LaVO4 (space group I41/a) by r²SCAN+rVV10 → formation energy per atom -3.3 eV per atom
hexagonal InW2N3 (space group P-6m2) by r2SCAN meta-GGA → formation energy per atom -0.5 eV per atom